Relaxed structures from a DFT study of these cases:
- an O vacancy with added N near the interface of amorphous ZrO2 on amorphous SiO2
- an O vacancy near the interface of amorphous ZrO2 on amorphous SiO2

They can include metastable forms and reference structures, such as a clean host or a free molecule. Learned potentials proposed many of the starting structures, and made any amorphous part.

A periodic cell (NO149Si35Zr40, charge +5), relaxed in r2SCAN:
225
Lattice="11 0 0 0 11 0 0 0 24.5741" pbc="T T T"
Si 8.007 2.325 0.247
O 7.074 3.709 0.321
Zr 3.202 10.71 0.265
O 0.661 8.614 0.4
O 1.212 3.24 0.55
Zr 4.335 7.535 0.867
O 7.028 1.206 0.99
O 9.333 2.759 1.108
Zr 10.71 4.705 1.065
O 8.859 5.779 1.12
Zr 10.729 10.239 1.206
O 6.242 8.028 1.274
O 1.514 0.244 1.398
O 8.987 8.663 1.405
Zr 7.221 9.997 1.508
O 3.893 0.802 1.954
O 3.256 9.139 2.03
O 9.084 0.12 2.09
Zr 2.219 2.142 2.075
O 4.184 3.268 2.437
O 0.599 6.006 2.352
O 3.459 6.594 2.496
Zr 5.679 1.88 2.616
Zr 7.817 4.901 2.609
O 7.411 2.952 3.039
O 0.229 9.071 2.959
O 5.775 10.69 2.967
O 0.288 1.719 3.15
Zr 9.286 1.899 3.155
O 9.757 4.206 3.172
Zr 1.76 7.681 3.233
O 1.787 3.706 3.415
O 7.584 9.18 3.402
O 5.915 5.341 3.453
Zr 9.382 8.282 3.471
Zr 3.821 4.898 3.634
Zr 3.7 10.42 3.587
O 8.236 6.502 3.891
O 2.763 1.146 4.248
Zr 0.263 5.11 4.347
O 8.284 0.606 4.533
O 5.587 1.595 4.601
O 10.929 7.186 4.602
O 2.828 8.742 4.65
O 2.175 6.008 4.675
Zr 6.72 10.222 4.896
Zr 1.111 2.128 5.06
Zr 6.581 6.288 5.209
O 9.838 2.455 5.389
O 3.778 3.717 5.434
O 4.65 10.341 5.423
O 6.135 8.288 5.532
O 9.198 9.018 5.459
O 0.216 0.259 5.63
O 4.525 6.264 5.614
O 1.128 3.963 5.894
O 7.202 4.516 5.898
O 9.967 5.361 6.018
Zr 4.281 1.789 6.073
Zr 9.26 0.554 6.299
Zr 4.208 8.348 6.28
Zr 9.984 7.462 6.447
Zr 8.835 3.84 6.618
Zr 2.758 5.181 6.59
O 2.214 1.529 6.832
O 7.358 10.79 6.84
O 8.063 6.904 7.129
O 0.405 8.566 7.314
Zr 1.199 10.663 7.268
O 5.738 2.667 7.432
O 2.738 9.407 7.537
O 8.528 1.994 7.739
O 4.591 0.556 7.769
O 1.086 5.864 7.8
O 3.435 6.845 7.815
O 3.294 3.847 8.136
O 10.342 10.911 8.074
O 5.09 8.828 8.153
Zr 6.602 0.899 8.342
O 0.228 3.039 8.51
O 8.874 4.436 8.648
Zr 1.656 7.683 8.699
O 6.004 5.62 8.944
Zr 5.192 3.72 9.029
Zr 7.969 6.399 9.008
Zr 2.072 2.466 9.112
O 1.92 0.395 9.191
Zr 3.826 10.303 9.212
Zr 0.057 4.859 9.341
O 9.964 6.833 9.254
Zr 4.922 7.404 9.517
O 7.019 7.997 9.736
O 8.277 0.298 9.779
O 6.787 2.609 9.845
Zr 8.819 2.572 9.845
O 3.156 8.409 9.916
O 5.768 10.8 9.873
O 4.05 2.308 10.072
O 0.489 9.018 10.059
Zr 10.277 10.702 10.069
O 1.151 6.405 10.409
O 1.577 3.879 10.606
O 10.468 1.537 10.823
O 3.968 5.587 10.811
O 9.869 4.048 10.926
Zr 7.169 9.675 10.985
Zr 10.45 7.633 11.138
N 5.104 4.854 11.248
O 9.211 9.335 11.206
O 5.2 8.497 11.338
O 3.756 10.622 11.457
O 8.657 6.577 11.587
Zr 4.72 1.448 11.783
O 5.707 5.302 12.139
Zr 2.027 5.4 12.082
O 6.754 0.22 12.235
Si 4.165 9.297 12.319
O 8.458 2.238 12.415
O 3.049 2.008 12.63
Zr 10.354 2.86 12.559
O 0.668 6.904 12.709
O 7.183 8.243 12.993
O 2.894 8.592 13.02
O 5.9 2.371 13.095
Si 8.245 6.993 13.1
Si 7.239 1.472 13.182
O 0.526 1.621 13.465
O 0.799 4.293 13.466
O 3.256 5.933 13.499
O 5.108 9.74 13.594
O 9.576 7.743 13.699
Si 2.092 1.445 13.82
O 2.304 10.869 13.983
O 7.774 5.817 14.09
Si 0.088 7.396 14.174
Si 6.166 8.697 14.257
Si 2.295 9.33 14.372
O 7.706 0.945 14.619
O 9.586 4.052 14.573
O 5.374 7.337 14.602
O 0.805 8.744 14.609
Si 4.288 6.112 14.744
O 5.02 4.676 14.844
Si 0.136 4.58 14.975
O 2.537 2.214 15.148
O 0.216 6.178 15.197
Si 8.253 4.811 15.291
O 7.161 9.431 15.294
O 3.161 9.096 15.686
O 7.145 3.779 15.835
Si 7.796 10.864 15.826
Si 5.53 3.854 16.151
O 3.532 6.343 16.155
O 4.872 2.383 16.312
O 0.548 3.848 16.308
O 9.324 10.854 16.363
Si 3.331 1.928 16.539
O 8.833 5.671 16.514
O 3.118 0.397 16.95
O 6.95 0.306 17.114
O 0.35 1.328 17.13
Si 3.425 9.832 17.11
O 4.97 9.738 17.449
Si 0.92 2.808 17.526
O 5.062 4.683 17.476
O 2.531 2.813 17.638
Si 4.295 6.124 17.585
Si 10.026 0.547 17.671
O 5.482 7.194 17.784
Si 8.944 5.703 18.145
O 2.604 9.054 18.244
Si 6.244 10.333 18.189
O 9.153 1.678 18.468
O 10.3 6.462 18.568
O 7.125 9.036 18.614
O 8.809 4.214 18.715
O 3.224 6.441 18.753
O 7.758 6.507 18.811
O 10.305 10.412 18.783
O 0.228 3.246 18.915
Si 6.572 7.542 18.922
Si 9.663 2.988 19.292
Si 2.668 7.867 19.346
O 5.935 0.175 19.521
O 1.189 7.673 19.868
Si 10.685 7.173 19.971
Si 9.79 10.079 20.286
O 5.987 7.353 20.42
O 9.784 8.464 20.396
O 3.595 8.339 20.608
O 8.323 10.67 20.644
Si 6.884 0.388 20.805
O 9.47 2.851 20.904
O 7.031 1.973 21.052
O 10.549 6.064 21.168
O 10.821 10.799 21.333
Si 4.731 7.512 21.413
Si 8.168 2.776 21.858
O 4.07 6.111 21.895
O 6.106 10.779 22.092
O 7.654 4.242 22.326
Si 10.756 6.512 22.703
O 1.089 7.486 22.663
O 5.318 8.326 22.728
Si 0.36 0.296 22.754
O 0.945 1.824 22.764
O 2.562 4.03 22.94
Si 3.838 5.048 23.101
O 1.663 10.264 23.14
O 5.135 4.069 23.159
O 9.467 7.35 23.197
Si 6.026 9.697 23.247
O 8.396 1.995 23.292
Si 6.617 4.563 23.527
Si 1.553 8.641 23.65
Si 1.933 2.738 23.676
O 10.956 5.332 23.808
O 6.665 6.105 23.938
O 10.363 0.037 23.985
O 7.465 9.396 23.967
O 3.11 8.624 24.12
O 3.028 1.728 24.351
O 3.771 5.901 24.478
Zr 8.071 7.408 24.512
O 5.199 10.252 24.563

A periodic cell (NO149Si35Zr40, charge +3, net moment 2 μB), relaxed in r2SCAN:
225
Lattice="11 0 0 0 11 0 0 0 24.5741" pbc="T T T"
Si 7.996 2.311 0.261
O 7.062 3.691 0.322
Zr 3.216 10.716 0.279
O 0.637 8.617 0.429
O 1.191 3.256 0.568
Zr 4.298 7.524 0.915
O 7.023 1.196 1.006
O 9.323 2.741 1.112
Zr 10.676 4.695 1.102
O 8.816 5.764 1.139
O 6.206 8.045 1.27
Zr 10.734 10.238 1.28
O 1.522 0.227 1.419
O 8.961 8.642 1.447
Zr 7.225 10.003 1.545
O 3.911 0.804 1.935
O 3.291 9.148 2.019
O 9.06 0.098 2.11
Zr 2.218 2.135 2.104
O 0.546 5.992 2.382
O 4.159 3.269 2.493
O 3.409 6.588 2.529
Zr 7.774 4.91 2.649
Zr 5.654 1.879 2.66
O 7.383 2.951 3.042
O 0.202 9.052 3.009
O 5.767 10.697 2.982
O 0.24 1.699 3.123
Zr 9.251 1.893 3.178
O 9.721 4.192 3.181
Zr 1.719 7.651 3.318
O 1.739 3.694 3.425
O 5.875 5.368 3.436
O 7.559 9.173 3.436
Zr 9.353 8.271 3.557
Zr 3.672 10.416 3.596
Zr 3.803 4.91 3.707
O 8.209 6.499 3.907
O 2.691 1.137 4.129
Zr 0.217 5.084 4.381
O 8.245 0.588 4.534
O 5.54 1.606 4.637
O 2.138 5.987 4.705
O 10.897 7.155 4.667
O 2.783 8.749 4.657
Zr 6.671 10.215 4.931
Zr 1.073 2.094 5.046
Zr 6.552 6.289 5.257
O 9.787 2.442 5.37
O 4.61 10.331 5.417
O 3.708 3.712 5.484
O 6.102 8.289 5.547
O 9.162 8.955 5.531
O 0.154 0.244 5.595
O 4.512 6.231 5.619
O 7.12 4.427 5.771
O 1.066 3.927 5.894
O 9.881 5.313 6.023
Zr 4.253 1.813 6.144
Zr 9.217 0.538 6.313
Zr 4.194 8.33 6.356
Zr 8.722 3.799 6.583
Zr 9.951 7.387 6.554
O 2.225 1.425 6.698
Zr 2.665 5.136 6.665
O 7.318 10.801 6.848
O 7.929 6.815 7.065
Zr 1.193 10.648 7.222
O 0.392 8.595 7.278
O 5.571 2.735 7.548
O 2.73 9.419 7.533
O 4.599 0.508 7.749
O 8.473 1.992 7.718
O 0.927 5.958 7.657
O 3.323 6.839 7.763
O 10.324 10.906 8.041
O 5.018 8.74 8.198
Zr 6.552 0.973 8.344
O 3.047 3.85 8.289
O 0.272 3.139 8.445
O 8.783 4.423 8.599
Zr 1.625 7.708 8.663
O 5.895 5.594 8.945
Zr 7.816 6.366 8.986
O 9.819 6.904 9.071
O 1.841 0.335 9.176
Zr 4.931 3.779 9.206
Zr 10.877 4.916 9.182
Zr 3.851 10.314 9.246
Zr 1.878 2.392 9.433
Zr 4.791 7.321 9.693
O 8.364 0.378 9.805
O 6.963 7.956 9.777
O 5.858 10.725 9.782
O 6.734 2.551 9.875
Zr 8.744 2.557 9.906
O 3.08 8.489 9.929
O 0.457 8.984 10.02
Zr 10.341 10.726 10.027
O 3.913 2.145 10.056
O 0.967 6.34 10.272
O 3.626 5.79 10.482
O 10.767 1.605 10.602
O 9.804 4.088 10.823
O 1.427 3.737 10.945
Zr 7.193 9.663 10.935
Zr 10.41 7.609 11.083
O 9.223 9.344 11.148
O 5.184 8.553 11.384
N 5.231 3.992 11.482
O 8.624 6.529 11.489
O 3.918 10.774 11.503
O 6.064 4.793 11.845
Zr 4.951 1.681 11.867
Zr 2.244 5.507 11.871
O 6.856 0.251 12.172
O 8.749 2.131 12.259
Zr 10.703 2.966 12.345
Si 4.248 9.446 12.379
O 0.799 6.973 12.582
O 3.323 2.082 12.833
Si 8.26 6.952 13.011
O 7.221 8.222 12.952
O 2.97 8.717 13.045
Si 7.541 1.412 13.123
O 0.729 1.595 13.263
O 6.247 2.346 13.273
O 3.352 6.024 13.426
O 0.844 4.311 13.511
O 9.656 7.7 13.482
O 5.227 9.782 13.664
Si 2.221 1.496 13.859
Si 0.17 7.413 14.033
O 7.81 5.836 14.07
O 2.432 10.936 14.118
Si 6.261 8.679 14.253
Si 2.315 9.381 14.392
O 8.083 0.782 14.5
O 0.807 8.798 14.509
O 9.602 4.088 14.633
O 5.449 7.343 14.628
Si 4.33 6.134 14.697
O 5.028 4.681 14.825
Si 0.149 4.628 14.966
O 0.221 6.246 15.12
O 2.466 2.273 15.24
Si 8.272 4.84 15.29
O 7.323 9.348 15.278
O 3.085 9.091 15.758
Si 7.979 10.784 15.771
O 7.159 3.817 15.857
Si 5.541 3.88 16.136
O 3.558 6.368 16.112
O 4.86 2.42 16.338
O 0.564 3.975 16.358
O 9.453 10.755 16.441
O 8.792 5.74 16.523
Si 3.317 1.98 16.593
O 7.051 0.297 16.985
O 3.125 0.444 17.017
O 0.365 1.412 17.13
Si 3.45 9.877 17.125
O 5.025 9.801 17.33
Si 0.921 2.899 17.537
O 5.079 4.727 17.459
Si 4.303 6.163 17.546
Si 10.101 0.564 17.702
O 2.531 2.872 17.702
O 5.479 7.245 17.769
Si 8.911 5.719 18.147
Si 6.309 10.367 18.079
O 2.705 9.123 18.328
O 9.168 1.672 18.47
O 10.273 6.455 18.592
O 7.148 9.056 18.561
O 8.775 4.214 18.689
O 3.236 6.475 18.724
O 7.733 6.514 18.846
O 10.443 10.477 18.847
O 0.205 3.292 18.934
Si 6.567 7.579 18.908
Si 9.64 3.003 19.286
O 6.006 0.223 19.41
Si 2.684 7.882 19.363
O 1.185 7.676 19.824
Si 10.685 7.177 19.979
Si 9.837 10.1 20.304
O 5.967 7.424 20.405
O 9.8 8.485 20.387
O 8.358 10.693 20.586
Si 6.902 0.372 20.744
O 3.556 8.311 20.675
O 9.432 2.862 20.896
O 7.01 1.949 21.062
O 10.55 6.087 21.19
Si 4.733 7.506 21.438
O 10.812 10.796 21.407
Si 8.14 2.765 21.866
O 4.106 6.081 21.898
O 6.124 10.682 21.986
O 7.614 4.228 22.323
Si 10.73 6.531 22.735
O 1.058 7.516 22.681
Si 0.347 0.304 22.824
O 0.917 1.836 22.797
O 5.323 8.302 22.753
O 2.544 4.033 22.945
Si 3.827 5.041 23.119
O 5.114 4.051 23.193
O 9.429 7.359 23.208
Si 6.036 9.69 23.227
O 1.655 10.275 23.181
O 8.381 1.988 23.296
Si 6.6 4.552 23.546
Si 1.91 2.752 23.706
Si 1.538 8.65 23.688
O 10.93 5.351 23.836
O 6.655 6.093 23.949
O 7.461 9.4 23.977
O 10.355 0.045 24.051
O 3.098 8.614 24.136
O 3.008 1.74 24.363
O 3.742 5.902 24.485
O 5.191 10.313 24.486
Zr 8.05 7.408 24.554

A periodic cell (NO149Si35Zr40, charge +4, net moment 1 μB), relaxed in r2SCAN:
225
Lattice="11 0 0 0 11 0 0 0 24.5741" pbc="T T T"
Si 7.985 2.315 0.265
O 7.059 3.704 0.327
Zr 3.203 10.709 0.29
O 0.649 8.615 0.431
O 1.193 3.247 0.567
Zr 4.303 7.522 0.909
O 7.008 1.203 1.014
O 9.309 2.744 1.125
Zr 10.68 4.693 1.089
O 8.826 5.77 1.132
O 6.209 8.034 1.279
Zr 10.719 10.236 1.254
O 1.504 0.234 1.421
O 8.96 8.651 1.437
Zr 7.205 9.997 1.539
O 3.893 0.795 1.96
O 3.261 9.14 2.043
O 9.053 0.102 2.112
Zr 2.208 2.134 2.102
O 0.551 5.998 2.372
O 4.156 3.261 2.483
O 3.408 6.584 2.522
Zr 7.775 4.902 2.624
Zr 5.648 1.874 2.671
O 0.196 9.06 2.998
O 5.759 10.696 3.003
O 0.235 1.711 3.148
O 7.375 2.95 3.059
Zr 9.241 1.889 3.178
O 9.717 4.193 3.179
Zr 1.717 7.665 3.287
O 1.747 3.701 3.418
O 5.872 5.35 3.445
O 7.542 9.159 3.428
Zr 9.345 8.271 3.524
Zr 3.668 10.414 3.612
Zr 3.789 4.902 3.68
O 8.199 6.489 3.898
O 2.693 1.133 4.185
Zr 0.213 5.09 4.361
O 8.236 0.582 4.547
O 10.889 7.164 4.642
O 5.522 1.607 4.656
O 2.13 5.992 4.699
O 2.784 8.735 4.672
Zr 6.678 10.197 4.936
Zr 1.063 2.098 5.057
Zr 6.546 6.277 5.237
O 9.764 2.444 5.403
O 4.614 10.31 5.436
O 3.71 3.714 5.476
O 9.137 8.963 5.504
O 0.14 0.251 5.614
O 4.495 6.243 5.614
O 6.106 8.273 5.577
O 7.108 4.455 5.846
O 1.063 3.934 5.884
O 9.883 5.324 6.006
Zr 4.236 1.822 6.151
Zr 9.195 0.563 6.328
Zr 4.185 8.323 6.333
Zr 9.942 7.403 6.506
Zr 8.733 3.825 6.614
Zr 2.667 5.148 6.629
O 2.195 1.451 6.76
O 7.292 10.818 6.87
O 7.973 6.84 7.097
Zr 1.167 10.639 7.23
O 0.367 8.59 7.278
O 2.703 9.389 7.543
O 5.575 2.734 7.571
O 0.949 5.926 7.69
O 4.567 0.513 7.786
O 8.44 2.009 7.77
O 3.349 6.818 7.792
O 10.302 10.905 8.047
O 3.093 3.824 8.231
O 5.011 8.763 8.223
Zr 6.517 0.964 8.367
O 0.265 3.133 8.42
O 8.8 4.431 8.629
Zr 1.605 7.686 8.654
O 5.966 5.593 8.98
Zr 7.882 6.396 9.009
O 9.884 6.881 9.147
O 1.857 0.342 9.179
Zr 4.957 3.812 9.201
Zr 3.803 10.252 9.24
Zr 1.919 2.405 9.3
Zr 10.926 4.886 9.253
Zr 4.802 7.293 9.645
O 8.276 0.324 9.799
O 6.961 7.984 9.752
Zr 8.716 2.569 9.918
O 3.071 8.392 9.945
O 5.75 10.841 9.924
O 6.662 2.571 9.966
O 0.459 9.002 10.024
Zr 10.286 10.714 10.028
O 3.931 2.263 10.128
O 1.046 6.348 10.304
O 3.74 5.567 10.501
O 10.626 1.602 10.582
O 1.374 3.747 10.835
O 9.764 4.09 10.85
Zr 7.189 9.65 10.948
Zr 10.446 7.62 11.111
O 9.212 9.333 11.164
O 5.164 8.465 11.378
O 8.644 6.559 11.513
O 3.794 10.641 11.477
N 5.348 4.425 11.617
Zr 4.968 1.431 11.715
Zr 2.222 5.457 11.89
O 6.073 5.207 12.04
O 6.896 0.184 12.25
O 8.729 2.134 12.286
Zr 10.675 2.941 12.344
Si 4.189 9.334 12.359
O 0.803 6.947 12.611
O 3.42 1.964 12.769
O 6.184 2.396 13.008
Si 8.286 6.986 13.037
O 7.233 8.245 12.959
Si 7.489 1.455 13.115
O 0.803 1.591 13.142
O 2.939 8.623 13.078
O 3.388 5.988 13.387
O 0.88 4.299 13.466
O 9.676 7.728 13.512
O 5.176 9.768 13.604
Si 2.279 1.45 13.784
O 7.846 5.853 14.084
Si 0.181 7.398 14.065
O 2.4 10.888 14.089
Si 6.24 8.714 14.236
Si 2.321 9.345 14.418
O 7.912 0.948 14.578
O 9.628 4.068 14.564
O 5.45 7.36 14.598
O 0.818 8.765 14.575
Si 4.348 6.135 14.678
O 5.073 4.696 14.795
Si 0.175 4.597 14.935
O 0.239 6.206 15.12
O 2.495 2.255 15.155
Si 8.311 4.82 15.276
O 7.261 9.442 15.254
O 7.181 3.804 15.818
O 3.14 9.083 15.757
Si 7.895 10.873 15.796
Si 5.562 3.884 16.112
O 3.566 6.358 16.081
O 4.874 2.424 16.278
O 0.564 3.917 16.314
O 9.393 10.833 16.405
Si 3.33 1.978 16.526
O 8.863 5.679 16.517
O 6.995 0.321 17.05
O 3.138 0.445 16.955
O 0.372 1.381 17.136
Si 3.438 9.882 17.136
O 5.087 4.725 17.431
O 4.994 9.787 17.431
Si 0.933 2.87 17.52
Si 4.311 6.164 17.523
O 2.545 2.865 17.637
Si 10.077 0.57 17.695
O 5.495 7.237 17.743
Si 8.948 5.71 18.145
Si 6.287 10.368 18.145
O 2.631 9.137 18.305
O 9.178 1.688 18.485
O 10.303 6.459 18.587
O 7.146 9.059 18.588
O 8.801 4.225 18.731
O 3.234 6.492 18.685
O 7.758 6.527 18.79
O 10.381 10.45 18.817
O 0.233 3.289 18.916
Si 6.576 7.568 18.894
Si 9.673 3.009 19.303
Si 2.681 7.892 19.341
O 5.991 0.217 19.478
O 1.205 7.662 19.858
Si 10.698 7.174 19.982
Si 9.827 10.092 20.3
O 5.982 7.371 20.39
O 9.809 8.477 20.394
O 3.593 8.329 20.622
O 8.354 10.682 20.629
Si 6.912 0.393 20.788
O 9.48 2.864 20.917
O 7.048 1.975 21.059
O 10.552 6.077 21.187
Si 4.742 7.509 21.411
O 10.832 10.798 21.375
Si 8.177 2.779 21.874
O 4.088 6.104 21.897
O 6.129 10.755 22.056
O 7.657 4.243 22.338
Si 10.741 6.522 22.728
O 1.072 7.499 22.686
O 5.33 8.327 22.718
Si 0.359 0.297 22.799
O 0.936 1.828 22.792
O 2.559 4.03 22.953
Si 3.839 5.046 23.108
O 5.135 4.064 23.159
O 9.447 7.359 23.21
Si 6.03 9.701 23.24
O 1.662 10.266 23.176
O 8.387 1.993 23.307
Si 6.614 4.561 23.536
Si 1.923 2.745 23.704
Si 1.545 8.643 23.684
O 10.935 5.338 23.829
O 6.66 6.104 23.941
O 10.358 0.035 24.024
O 7.456 9.4 23.985
O 3.104 8.612 24.142
O 3.014 1.734 24.378
O 3.769 5.895 24.485
Zr 8.056 7.411 24.537
O 5.188 10.281 24.53

A periodic cell (NO149Si35Zr40, charge +2, net moment 1 μB), relaxed in r2SCAN:
225
Lattice="11 0 0 0 11 0 0 0 24.5741" pbc="T T T"
Zr 8.04 7.361 0.105
Si 8.052 2.326 0.255
O 7.044 3.631 0.251
Zr 3.228 10.723 0.285
O 0.719 8.592 0.501
O 1.195 3.277 0.613
Zr 4.328 7.539 0.923
O 7.09 1.176 0.968
O 9.365 2.774 1.131
Zr 10.642 4.7 1.191
O 8.764 5.724 1.292
O 6.239 8.057 1.307
Zr 10.765 10.213 1.307
O 1.53 0.234 1.455
O 9.008 8.649 1.509
Zr 7.293 10.036 1.555
O 3.905 0.837 1.937
O 3.342 9.176 1.98
O 9.132 0.139 2.127
Zr 2.224 2.166 2.148
O 4.184 3.291 2.495
O 0.528 6 2.474
O 3.41 6.613 2.52
Zr 5.686 1.892 2.601
Zr 7.786 4.921 2.915
O 5.791 10.728 2.912
O 7.417 2.926 2.98
O 0.237 9.051 3.066
O 0.304 1.732 3.187
Zr 9.319 1.92 3.211
O 9.774 4.183 3.315
Zr 1.741 7.635 3.324
O 5.858 5.459 3.428
O 1.783 3.742 3.466
O 7.649 9.297 3.482
Zr 3.66 10.444 3.575
Zr 3.821 4.925 3.715
Zr 9.392 8.331 3.658
O 8.234 6.642 3.981
O 2.747 1.196 4.178
Zr 0.272 5.087 4.506
O 8.303 0.661 4.558
O 5.629 1.617 4.591
O 2.783 8.795 4.614
O 2.179 6.026 4.73
O 10.879 7.121 4.798
Zr 6.659 10.345 4.892
Zr 1.146 2.115 5.146
O 7.405 4.478 5.309
Zr 6.55 6.408 5.303
O 4.622 10.407 5.341
O 9.875 2.46 5.441
O 6.087 8.379 5.404
O 3.812 3.765 5.484
O 0.238 0.264 5.647
O 9.317 9.068 5.643
O 4.548 6.265 5.67
O 1.19 3.966 5.949
Zr 4.344 1.852 6.119
Zr 9.276 0.465 6.332
Zr 4.203 8.433 6.349
O 9.98 5.254 6.427
Zr 8.667 3.732 6.548
Zr 2.815 5.21 6.726
Zr 10.038 7.47 6.689
O 2.297 1.502 6.807
O 7.366 10.758 6.816
O 7.862 6.851 6.952
Zr 1.211 10.541 7.253
O 0.628 8.474 7.412
O 2.953 9.726 7.361
O 5.786 2.752 7.457
O 4.779 0.519 7.611
O 8.522 1.929 7.741
O 3.332 7.003 7.735
O 1.114 5.87 7.78
O 10.255 10.665 8.034
O 5.148 8.767 8.104
Zr 6.629 0.931 8.317
O 3.19 3.89 8.316
O 0.205 3.059 8.394
O 8.544 4.371 8.59
O 5.76 5.681 8.653
Zr 10.672 4.894 8.878
Zr 7.698 6.363 8.858
O 9.707 6.919 8.898
Zr 1.715 7.476 9.034
O 1.703 0.312 9.159
Zr 5.111 3.752 9.235
Zr 3.844 10.551 9.175
Zr 1.926 2.402 9.254
Zr 4.794 7.454 9.589
O 8.336 0.296 9.808
O 3.924 1.802 9.796
O 6.954 7.918 9.788
O 3.142 8.758 9.796
O 5.851 10.72 9.767
Zr 8.745 2.484 9.941
O 6.662 2.49 9.98
Zr 10.332 10.591 10.012
O 0.467 8.811 10.148
O 0.652 6.062 10.306
O 3.153 6.318 10.33
O 10.639 1.487 10.575
O 9.854 4.003 10.692
Zr 7.171 9.665 10.941
O 1.536 3.483 10.961
O 5.373 4.913 11.044
Zr 10.336 7.447 11.15
O 9.18 9.244 11.118
N 4.346 4.116 11.294
O 5.186 8.54 11.389
O 8.538 6.417 11.522
O 3.921 10.78 11.525
Zr 4.869 1.676 11.737
Zr 2.338 5.313 11.839
O 6.847 0.245 12.184
O 8.745 2.154 12.245
Zr 10.787 2.884 12.217
Si 4.243 9.436 12.365
O 0.838 6.918 12.557
O 3.294 2.031 12.807
O 6.207 2.47 13.039
Si 8.219 6.902 13.032
O 7.227 8.205 12.977
O 2.972 8.697 13.038
Si 7.477 1.483 13.066
O 0.702 1.523 13.269
O 3.34 5.987 13.423
O 9.671 7.606 13.435
O 0.789 4.252 13.472
O 5.209 9.774 13.66
Si 2.204 1.447 13.841
Si 0.207 7.35 13.994
O 7.759 5.831 14.13
O 2.42 10.898 14.146
Si 6.241 8.677 14.247
Si 2.317 9.338 14.391
O 7.901 0.905 14.522
O 0.812 8.74 14.506
O 5.428 7.34 14.621
O 9.556 4.094 14.711
Si 4.319 6.12 14.688
O 5.032 4.676 14.841
Si 0.12 4.583 14.936
O 0.233 6.198 15.099
O 2.459 2.245 15.214
O 7.279 9.39 15.27
Si 8.249 4.855 15.356
O 3.088 9.061 15.768
Si 7.867 10.855 15.757
O 7.141 3.823 15.922
O 3.566 6.363 16.115
Si 5.521 3.871 16.156
O 4.849 2.401 16.321
O 0.581 3.943 16.324
O 9.35 10.829 16.418
Si 3.308 1.955 16.565
O 8.753 5.788 16.576
O 6.927 0.294 16.994
O 3.128 0.421 16.994
O 0.337 1.393 17.114
Si 3.397 9.849 17.147
Si 0.914 2.875 17.507
O 5.026 4.688 17.485
Si 4.324 6.162 17.54
O 4.946 9.727 17.492
Si 10.054 0.574 17.684
O 2.521 2.833 17.685
O 5.571 7.172 17.726
Si 6.265 10.352 18.126
Si 8.923 5.737 18.192
O 2.572 9.126 18.325
O 9.144 1.684 18.473
O 10.306 6.43 18.643
O 7.143 9.056 18.578
O 8.77 4.223 18.702
O 3.288 6.529 18.727
O 10.409 10.476 18.819
O 0.203 3.287 18.902
O 7.792 6.551 18.948
Si 6.581 7.569 18.918
Si 9.644 3.011 19.279
Si 2.675 7.9 19.38
O 6.018 0.224 19.457
O 1.22 7.588 19.911
Si 10.697 7.153 20.038
Si 9.863 10.107 20.304
O 5.924 7.408 20.387
O 9.849 8.495 20.406
O 8.385 10.686 20.601
O 3.564 8.377 20.666
Si 6.936 0.372 20.775
O 9.471 2.873 20.89
O 7.057 1.946 21.09
O 10.502 6.091 21.266
Si 4.713 7.534 21.44
O 10.844 10.818 21.396
Si 8.192 2.776 21.875
O 4.039 6.131 21.905
O 6.176 10.685 22.023
O 7.634 4.234 22.304
O 1.028 7.511 22.733
O 5.348 8.306 22.745
Si 0.349 0.293 22.843
O 0.898 1.835 22.849
Si 10.689 6.541 22.813
O 2.527 4.05 22.977
O 5.112 4.089 23.128
Si 3.814 5.065 23.122
O 1.658 10.264 23.204
O 8.493 2.012 23.297
O 9.403 7.378 23.298
Si 6.068 9.68 23.253
Si 6.605 4.543 23.522
Si 1.899 2.766 23.746
Si 1.563 8.637 23.72
O 10.883 5.364 23.922
O 6.676 6.079 23.957
O 7.477 9.374 24.021
O 3.133 8.607 24.114
O 10.358 10.981 24.059
O 3.007 1.75 24.37
O 3.767 5.908 24.498
O 5.193 10.32 24.479
